[r²SCAN] substitutional Si on Ta sites at the (101̄1) twin boundary of WC-type TaN, solute at its minimum-energy site, area per solute 0.90 nm²: closest Si-N separation at the solute atom = 1.81 Å, Bader charge of the silicon solute = 1.42 e, Hirshfeld spin moment of the Si solute = 0.00 μB, Si solute Voronoi volume = 11.6 Å3